{"formula": "Ba2Sc4Os2SnGe", "sg": "Pmma", "xc": "r²SCAN", "density [g cm⁻³]": 6.70, "energy above the lowest-energy combination of other phases [meV atom⁻¹]": 6, "cohesive energy per atom [eV atom⁻¹]": 5.03, "N(E_F) [per eV per atom]": 0.06}
{"formula": "CCaIr2", "sg": "#123", "xc": "r²SCAN", "density [g cm⁻³]": 10.07, "cohesive energy per atom [eV atom⁻¹]": 6.21, "N(E_F) [per eV per atom]": 0.39}
{"formula": "O6Sr3Zr2", "sg": "#36", "xc": "r²SCAN", "density [g cm⁻³]": 5.05, "energy above the lowest-energy combination of other phases [meV atom⁻¹]": 102, "cohesive energy per atom [eV atom⁻¹]": 6.24}
{"formula": "La2GeTe", "sg": "R-3m", "xc": "r²SCAN", "density [g cm⁻³]": 6.01, "energy above the lowest-energy combination of other phases [meV atom⁻¹]": -19, "cohesive energy per atom [eV atom⁻¹]": 5.00, "N(E_F) [per eV per atom]": 0.07}
{"formula": "K2Ni2Ti2O7", "sg": "P-31m", "xc": "r²SCAN+U", "density [g cm⁻³]": 4.07, "energy above the lowest-energy combination of other phases [meV atom⁻¹]": 76}
{"formula": "Y2CuO4", "sg": "Cmce", "xc": "r²SCAN+U+rVV10", "density [g cm⁻³]": 5.83, "energy above the lowest-energy combination of other phases [meV atom⁻¹]": 11}
{"formula": "Nd2Te3O12", "sg": "P-3m1", "xc": "HSE", "density [g cm⁻³]": 5.13, "energy above the lowest-energy combination of other phases [meV atom⁻¹]": -5}
{"formula": "Ac5RuS4", "sg": "#194", "xc": "r²SCAN", "density [g cm⁻³]": 7.81, "energy above the lowest-energy combination of other phases [meV atom⁻¹]": 106, "cohesive energy per atom [eV atom⁻¹]": 5.34, "N(E_F) [per eV per atom]": 0.44}
{"formula": "AuPdTl3", "sg": "#156", "xc": "r²SCAN+rVV10", "density [g cm⁻³]": 13.11, "energy above the lowest-energy combination of other phases [meV atom⁻¹]": 80, "cohesive energy per atom [eV atom⁻¹]": 3.11, "N(E_F) [per eV per atom]": 0.33}
{"formula": "Zr3In2N2", "sg": "P63/mmc", "xc": "r²SCAN", "density [g cm⁻³]": 7.45, "cohesive energy per atom [eV atom⁻¹]": 5.64, "N(E_F) [per eV per atom]": 0.685}
{"formula": "zinc silicon diphosphide (ZnSiP2)", "sg": "#115", "xc": "r²SCAN", "density [g cm⁻³]": 3.42, "energy above the lowest-energy combination of other phases [meV atom⁻¹]": 48, "cohesive energy per atom [eV atom⁻¹]": 3.59, "expt.": "ZnSiP2 (chalcopyrite, I-42d): density = 3.391 g/cm³ (X-ray)"}
{"formula": "Ba3Mg2", "sg": "#148", "xc": "r²SCAN", "density [g cm⁻³]": 3.05, "cohesive energy per atom [eV atom⁻¹]": 1.90, "N(E_F) [per eV per atom]": 0.97}
{"formula": "Al4Mn3Si3", "sg": "#129", "xc": "r²SCAN", "density [g cm⁻³]": 4.76, "energy above the lowest-energy combination of other phases [meV atom⁻¹]": 46, "cohesive energy per atom [eV atom⁻¹]": 4.05, "N(E_F) [per eV per atom]": 0.15}
{"formula": "Fe3Ta", "sg": "#194", "xc": "r²SCAN", "density [g cm⁻³]": 11.13, "energy above the lowest-energy combination of other phases [meV atom⁻¹]": 216, "cohesive energy per atom [eV atom⁻¹]": 5.32, "N(E_F) [per eV per atom]": 0.67}
{"formula": "KSiTe2", "sg": "#121", "xc": "r²SCAN+rVV10", "density [g cm⁻³]": 3.23, "cohesive energy per atom [eV atom⁻¹]": 3.23}
{"formula": "Sc2W7", "sg": "#139", "case": "spin polarisation off", "xc": "r²SCAN+rVV10", "density [g cm⁻³]": 15.10, "cohesive energy per atom [eV atom⁻¹]": 7.23, "N(E_F) [per eV per atom]": 0.924}